Calculated properties

Within vdW-DF3-opt2, trigonal Y3AuZn2(10-10) surface (No. 164) (d_slab = 13.0 Å) is found to have a work function of 3.63 eV.

The (110) surface of half-Heusler MgPdSb (F-43m) (11.1 Å film) was studied in LDA, where its work function equals 4.60 eV.

Within PBEsol, rhombohedral Sn4SbP2(10-11) surface (No. 166) (d_slab = 10.5 Å) is found to have a work function of 4.57 eV.

The (010) surface of In3Al2P5 (C2/m) (5.6 Å film) was studied in PBEsol, where its work function equals 4.59 eV.

Within SOGGA, a free-standing 2D crystal of monoclinic MnCoNiSe3 (No. 11) (1-layer) (remark: doubtful) is found to have a work function of 4.76 eV.

The (010) surface of TiTaMo4 (Cmmm) (14.3 Å film) was studied in PBEsol, where its work function equals 4.08 eV.

A sheet of RuI3 (R-3) (2 layers) was studied in TM, where its work function equals 5.36 eV.

Within BEEF-vdW, tetragonal Ni4Au3(100) surface (No. 139) (d_slab = 6.9 Å) is found to have a work function of 4.99 eV.

tetragonal Co2Ni(001) surface (No. 141) (d_slab = 5.2 Å) was studied in HSE06 (remark: doubtful), where its work function equals 4.40 eV.

Within PBEsol, bcc chromium(311) surface (d_slab = 6.4 Å) is found to have a work function of 4.28 eV. Experimentally, Cr (Im-3m) has a work function of 4.5 eV (in vacuum).

tetragonal AgCu3(001) surface (No. 129) (d_slab = 13.7 Å) was studied in LDA, where its work function equals 4.60 eV.

Within AM05, a (010) film of Ag3O4 (about 9 Å thick, with N for the outermost O) is found to have a work function of 5.40 eV.

A (100) film of BaZn2InSn (about 9 Å thick (on the ordered crystal's own axes)) was studied in SOGGA, where its work function equals 3.53 eV.

Within LDA, rhombohedral MgNi4P2(11-20) surface (No. 166) (d_slab = 3.8 Å) is found to have a work function of 4.57 eV.

monoclinic Nb2TiC3(010) surface (No. 12) (d_slab = 14.0 Å) was studied in WC, where its work function equals 3.83 eV.

Within rVV10, a sheet of PdF4 (Cmce) (1 layer) is found to have a work function of 9.40 eV.